Simulation summary

r²SCAN and r²SCAN+rVV10 predicts that ordered AlSb0.25As0.75 in P-43m has a largest Pockels coefficient of 1.04 pm/V, a largest n3r of 27.3 pm/V, a largest n3r over the permittivity along the field of 2.56 pm/V and a refractive index of 2.969.